Calculations on an intermediate formed when Ta(CH$_3$)$_3$Cl$_2$ undergoes gas-phase ligand exchange with Zn(C$_2$H$_5$)$_2$ to yield Ta(C$_2$H$_5$)(CH$_3$)$_2$Cl$_2$ and Zn(C$_2$H$_5$)(CH$_3$) (singlet, not on the pathway, new bonds present alongside those to be cleaved) with ωB97M-V//ωB97X-D3(BJ) (remark: not checked against measurements) yield an enthalpy at 298 K relative to the separated reactants of 9.0 kJ/mol.

Calculations on a surface N atom (bonded to 2 Si, and to Al of the adsorbate; 0.2 Å below the adsorbate-free surface's top heavy atom) beside intact adsorbed AlEt3 on pristine β-Si$_3$N$_4$(0001) (adsorption density 0.67 nm⁻²) with PBEsol ΔSCF on r2SCAN+rVV10 geometries (remark: its lab check passed, but had no case like this; the surface is metastable, as it has a lower form; at best metastable, as a reacted form is lower) yield a core-level N 1s binding energy (from the vacuum level of the adsorbate-free surface, calibrated to one measured line) of 403.14 eV and a core-level N 1s binding-energy shift (relative to the substrate's own line) of 0.33 eV.

Calculations on Cr_Ta at the 71° mixed 1/2⟨111⟩ dislocation in cubic tantalum metal (Im-3m, no. 229) (b = 1/2⟨111⟩, line direction ⟨111⟩, slip plane (110), defect spacing of 8.5 Å along the line) with GGA-PBEsol yield a distance from Cr to its nearest atom (at the core) of 2.42 Å, a Löwdin charge of Cr (at the core) of 0.33 e, a distance of its best site from the core's centre of 1.4 Å and an excess Voronoi volume of its best site in the clean core of -4.4 %.

Calculations on the Cr(CO)$_5$ + PF$_3$⁺ product channel in the gas-phase dissociation of Cr(CO)$_5$(PF$_3$)⁺ with ωB97M-V//ωB97X-D3(BJ) (remark: not checked against measurements; far from the other functionals; the double hybrid and the other functionals disagree) yield a dissociation energy at 0 K of 5.20 eV.

With B3LYP-D4/C-PCM, we obtain for the Si-Si bond oxidation of SiH$_3$-SiH$_3$ (silicon cluster model) by Br$_2$ in aqueous solution (concerted oxidation with 3 additional explicit waters, etchant concentration 1 mol L⁻¹) (remark: this method missed its lab check) a Gibbs energy rise at 25 °C (between the two points that set ωB97M-V's barrier) of 70.5 kJ/mol.

With LAK on r2SCAN geometries, we obtain for an O atom (bonded to 2 In and 2 Zn; 2.99 Å from the defect) at two interstitial H from a split H2 (charge 0; as one H on metal and a hydroxyl; the metals nearest to either H are Zn at 1.6 Å, Zn at 1.7 Å, In at 2.6 Å, Zn at 2.6 Å and In at 2.6 Å) in amorphous ternary oxide containing indium and zinc in a mole ratio of 2 to 1 (remark: such values missed their lab check; a learned potential made the glass) a quadrupole coupling C_Q of ¹⁷O of 1.71 MHz.

With DD-RSH-CAM, we obtain for Er on Zr's site in HfZrO4 (P21) (an ordered alloy) (remark: this method missed its lab check; 4f levels left out) a transition level above valence band (+1/-1) of 1.58 eV and a transition level below conduction band (+1/-1) of 5.14 eV.

Calculations on the reaction GaEt3 → GaEt2* + Et* (dissociative adsorption) on unpassivated monoclinic HfO$_2$(-111) surface (1.31 nm² surface cell) with r2SCAN+rVV10 (remark: this method missed its lab check on barriers; a lower path may exist) yield an activation barrier (from the adsorbed state) of 0.50 eV, a transition-state energy (relative to the separated reactants) of -1.38 eV, a reverse barrier of 0.03 eV and an overall barrier (largest rise from any state to a later one) of 0.50 eV.

Calculations on a normal Si-N bond close to the Si(001)/Si$_4$O$_5$N$_2$ interface (0.9 Å into the Si from interface 1, total charge 0, reaction: Si-N + H2O → Si-OH + H-N) with r2SCAN + transition-state theory with a kT/h prefactor (remark: one path at one site in one model; an end point may not be fully relaxed; not checked against measurements) yield a log10 of the zero-point-corrected forward rate per second (at 125 °C) of -34.0, a log10 of the zero-point-corrected forward rate per second (at 400 °C) of -14.6, a log10 of the zero-point-corrected reverse rate per second (at 125 °C) of -15.0 and a log10 of the zero-point-corrected reverse rate per second (at 400 °C) of -3.4.

With r²SCAN, we obtain for an O atom (bonded to 1 In, 1 Ga and 1 Zn; 3.09 Å from the defect) at an O vacancy (charge 0; the missing O was bonded to 1 In, 1 Ga and 1 Zn; nearest metals In at 1.3 Å, Ga at 1.7 Å, Zn at 3.2 Å, In at 3.4 Å and Zn at 3.5 Å) in In-Ga-Zn oxide (amorphous, 1:2:1 metal atomic ratio) (remark: not checked against measurements; a learned potential made the glass; includes a lasting rearrangement of the glass; with the core hole its sign may differ) an initial-state O 1s binding-energy shift (relative to its element's mean in the defect-free film) of -0.05 eV and an initial-state O 1s binding-energy shift (relative to the same atom without the defect) of 0.28 eV.

Calculations on the reaction Sc(Me-amd)Cp2(g) + 5/2 [AlI3]2(g) + 6 H2(g) → Al3Sc(s) + 2 AlCp(g) + CH3NCCH2(g) + HCN(g) + 15 HI(g) (Me-amd: N,N'-dimethylacetamidinate) with ωB97M(2) with measured sublimation enthalpies and rev-vdW-DF2's formation energy of the solid (remark: the same calculation in ωB97M-V missed its lab check) yield a reaction enthalpy at 298 K of 23.92 eV.

With HSE, we obtain for interstitial O near the SiO$_2$/Si(111) interface (0.5 Å within the Si at interface 2, 2 Si bonding partners in the 0 state and 2 Si in the -2 state, E$_F$ = VBM(Si), O$_2$ molecule as reference) (remark: one site in one model; not checked against measurements) a formation energy (charge 0) of -3.15 eV.